DFT results

Compound; Case; Theory; Remark; ε(+4/+3) − E_VBM, a-InGaZnO4 [eV]
O vacancy with 2 N replacing 2 neighboring O near the a-SiO2/a-InGaZnO4 interface (model 2); a-InGaZnO4 side of interface 1, d = 6.6 Å; HISS; "one site in one model; the defect moves or rebonds away from this site; includes a wider rearrangement of the stack; an unsure charge correction; the same calculation in HSE06 missed its lab check"; 2.45